Computed values

The reaction HfCp(NMe2)3 → C11H22HfN3* + H* (by C-H scission; HfCp(NMe2)3 = (cyclopentadienyl)tris(dimethylamido)hafnium) at a full inhibitor layer of butyltrihydroxysilane (bound by Si(nBu)(OH)3 → SiC4H11O3* + ½ H2; 5.1 per nm²), less one molecule per cell, on clean (0001) facet of Ru (in-plane cell area 1.57 nm², pressure of the gas 10 Pa) was studied in transition-state theory on r²SCAN+rVV10 (remark: not checked against measurements; a higher saddle may lie on the way; a product has no bond to the surface, and might desorb; an unconfirmed saddle; assumes that the H is carried off; the reference layer relaxed to a lower form; with estimated vibrations), where its log10(net TOF / s⁻¹) at 150 °C, without competing reactions equals -27.4, its log10(net TOF / s⁻¹) at 250 °C, without competing reactions equals -23.5 and its log10(net TOF / s⁻¹) at 350 °C, without competing reactions equals -20.8.
Within ωB97M-V//r²SCAN+rVV10, tetrakis(ethylmethylamido)hafnium adsorbed on (101) face of α-cristobalite (SiO2) bearing 4.9 chlorine atoms per square nanometer (cell footprint 1.63 nm²) (remark: not checked against measurements) is found to have an energy change on adsorption of the intact molecule (negative if bound) of -0.80 eV.
Within r²SCAN+rVV10, the reaction TiI4 → TiI3* + I* at a full inhibitor layer of aniline (bound by aniline → C6H6N* + ½ H2; 4.5 per nm²) on bare TiN(100) (1.78 nm² cell) (remark: an unconfirmed saddle) is found to have a shorter reacting Ti-I distance at the transition state of 3.17 Å and a TS Ti···I distance, longer reacting contact of 3.35 Å.
MoCl5 adsorbed on a full inhibitor layer of benzoic acid (bound by PhCOOH → C7H5O2* + ½ H2; 2.0 per nm²), less one molecule per cell, on clean (110) facet of W (cell footprint 1.48 nm²) was studied in optB88-vdW//r²SCAN+rVV10 (remark: not checked against measurements), where its energy change on adsorption of the intact molecule (negative if bound) equals -6.23 eV.
The reaction O-H* + Mo(NMe2)4 → O-Mo(NMe2)3* + HNMe2 (Mo(NMe2)4 = tetrakis(dimethylamido)molybdenum) on amorphous HfO2 with 6.7 OH/nm² (in-plane cell area 1.19 nm², pressure of the gas 10 Pa) was studied in transition-state theory on ωB97M-V//r²SCAN+rVV10 (remark: r2SCAN+rVV10 missed its lab check on sticking probabilities; a spin crossing wasn't calculated; a structure isn't fully relaxed; its electronic state is in doubt; one patch of a glass that a learned potential made; the path was followed in a higher electronic state), where its log10(net TOF / s⁻¹) at 150 °C, without competing reactions equals 4.2, its log10(net TOF / s⁻¹) at 250 °C, without competing reactions equals 4.1, its log10(net TOF / s⁻¹) at 350 °C, without competing reactions equals 4.0 and its log10(net TOF / s⁻¹) at 450 °C, without competing reactions equals 3.2.
The reaction C3H7O* + H2 → iPrOH + H* at a full inhibitor layer of isopropanol (bound by iPrOH → C3H7O* + ½ H2; 3.4 per nm²) on clean (111) facet of Cu (cell footprint 1.48 nm²) was studied in r²SCAN+rVV10, where its net Bader charge of the reacting O atom at the TS equals -1.12 e.
The reaction Ru(cymene)(chd) → Ru(cymene)* + chd (Ru(cymene)(chd) = (1,3-cyclohexadiene)(p-cymene)ruthenium) on amorphous TiO2 with 4.1 OH/nm² (in-plane cell area 1.46 nm², pressure of the gas 10 Pa) was studied in transition-state theory on r²SCAN+rVV10 (remark: not checked against measurements; one patch of a glass that a learned potential made), where its Ea,des of the gaseous product at 250 °C (Arrhenius) equals 0.74 eV, its log10(ν_des / s⁻¹) of the gaseous product at 250 °C equals 16.7 and its 250 °C desorption rate constant of the gaseous product, as log10(k/s⁻¹) equals 9.5.
Within r²SCAN+rVV10, the reaction Si-H* + MoCl5 → Si-Cl* + MoHCl4 at a full inhibitor layer of butanethiol (bound by BuSH + NH2* → C4H9S* + NH3; 3.4 per nm²), less one molecule per cell, on Si(100)-(2×1) surface with one NH2 and one H per dimer and all NH2 groups aligned on one side of the row (cell footprint 1.18 nm²) (remark: an electron may have moved between the precursor and the surface) is found to have a Si–Cl distance of the forming or breaking bond in the activated complex of 2.44 Å, a Mo–H distance of the forming or breaking bond in the activated complex of 1.91 Å, a Si–H distance of the forming or breaking bond in the activated complex of 1.63 Å and a Mo–Cl distance of the forming or breaking bond in the activated complex of 2.53 Å.
Within transition-state theory on r²SCAN+rVV10, the reaction O-H* + Ru(acac)2(CO)2 → O-Ru(acac)(CO)2* + Hacac (Ru(acac)2(CO)2 = bis(acetylacetonato)dicarbonylruthenium) on amorphous Al2O3 with 7.2 OH/nm² (in-plane cell area 2.22 nm², pressure of the gas 10 Pa) (remark: this method missed its lab check on sticking probabilities; one patch of a glass that a learned potential made; the slab has a lower form) is found to have a log10(net TOF / s⁻¹) at 150 °C, without competing reactions of -9.0, a log10(net TOF / s⁻¹) at 250 °C, without competing reactions of -6.9, a log10(net TOF / s⁻¹) at 350 °C, without competing reactions of -5.8 and a log10(net TOF / s⁻¹) at 450 °C, without competing reactions of -5.2.